DFT results

At the HSE06 on r2SCAN geometries level, Mg-doped InAlP2 (P-4m2, 6.25% of Al sites substituted, 6.8×10²⁰ cm⁻³) (ordered alloy, neutral dopants in a periodic supercell, undoped r2SCAN lattice parameters, without SOC) (remark: not checked against measurements) shows an energy of the conduction valley at 0.21 of the way from Γ to Z relative to the band edge in the undoped host of 0.135 eV, a Δ energy of the conduction valley 0.21 of the way from Γ to Z above the CBM, doped vs. undoped of 0.001 eV, an Ec(R) − E_CBM in the undoped host of 0.323 eV and a change upon doping in the energy offset of the R conduction valley from the CBM of -0.017 eV. According to HSE06 on r2SCAN geometries, InAlP2 (P-4m2) containing 1.4×10²¹ Be atoms/cm³ in place of 12.5% of the In atoms (ordered alloy, neutral dopants in a periodic supercell, undoped r2SCAN lattice parameters, without SOC) (remark: not checked against measurements) has an energy of the conduction valley at 0.21 of the way from Γ to Z relative to the band edge in the undoped host of 0.135 eV, a Δ energy of the conduction valley 0.21 of the way from Γ to Z above the CBM, doped vs. undoped of -0.021 eV, an Ec(R) − E_CBM in the undoped host of 0.323 eV and a change upon doping in the energy offset of the R conduction valley from the CBM of -0.014 eV. According to TASK on r2SCAN geometries, InAlP2 (P-4m2) containing 1.4×10²¹ Sn atoms/cm³ in place of 12.5% of the Al atoms (ordered alloy, neutral dopants in a periodic supercell, undoped r2SCAN lattice parameters, without SOC) (remark: not checked against measurements; its carriers are neither clearly free nor bound) has an energy of the conduction valley at 0.21 of the way from Γ to Z relative to the band edge in the undoped host of 0.108 eV, a Δ energy of the conduction valley 0.21 of the way from Γ to Z above the CBM, doped vs. undoped of -0.048 eV, an Ec(R) − E_CBM in the undoped host of 0.102 eV and a change upon doping in the energy offset of the R conduction valley from the CBM of 0.054 eV. At the TASK on r2SCAN geometries level, InAlP2 (P-4m2) with Mg on 3.12% of the Al sites (3.4×10²⁰ cm⁻³) (ordered alloy, periodic array of neutral dopants, at the undoped r2SCAN lattice, no spin-orbit coupling) (remark: not checked against measurements) shows an energy of the conduction valley at 0.21 of the way from Γ to Z relative to the band edge in the undoped host of 0.109 eV, a Δ energy of the conduction valley 0.21 of the way from Γ to Z above the CBM, doped vs. undoped of 0.000 eV, an Ec(R) − E_CBM in the undoped host of 0.103 eV and a change upon doping in the energy offset of the R conduction valley from the CBM of -0.008 eV.